WZr2 (C2/m) by PBEsol -> average first-shell bond length around the Zr site 3.151 Å